Within r2SCAN, orthorhombic CaTiN$_{2}$ (Pmmn, orthorhombic) is found to have a calculated minimum vertical band gap of 1.092 eV. Co substituting for Ru (13-fold site) in MoRu3Si2 (P4/mmm) (1 in 12) was studied in r2SCAN, where its mean density of states in a window of roughly ±0.4 eV centred on E$_{F}$ equals 0.393 states/eV per atom. Iron on the palladium site ($\mathrm{Fe_{Pd}}$) in cubic TiPdNi$_{4}$ (F$\bar{4}$3m, cubic) (on 1 of 4 sublattice sites) was studied in MACE-MPA-0 (machine-learned potential), where its substitution energy E$_{sub}$ equals 0.64 eV. Within r2SCAN, the tetragonal Y$_{5}$Bi$_{4}$S (001) surface (I4/m, tetragonal) (9.2 Å thick film) is found to have an E$_{surf}$ of 0.51 J m⁻². A neutral Mg vacancy in MgPtTe (F-43m) (24-atom cell, from the pure elements) was studied in r2SCAN, where its defect formation energy equals 1.23 eV. Within r2SCAN+rVV10, the monoclinic WPt$_{2}$Ni$_{2}$ (100) surface (C2/m, monoclinic) (9.0 Å thick film) is found to have a mean density of states in a window of roughly ±0.2 eV centred on E$_{F}$ of 0.834 states/eV per atom. A neutral zinc-site vacancy ($\mathrm{V_{Zn}}$) (next to 4 Rh and 4 Zn) in orthorhombic Sr$_{2}$Rh$_{5}$Zn$_{5}$ (Pmmm, orthorhombic) (24-atom cell, μ$_{i}$ = μ$_{i}$(pure element)) was studied in HSE06 (remark: doubtful: it includes the strain energy of another functional's geometry), where its defect formation energy equals 1.79 eV. Within HSE06, the monoclinic MgY$_{2}$F$_{8}$ (001) surface (C2/m, monoclinic) (12.9 Å thick film) is found to have a calculated electronic band gap of 8.43 eV.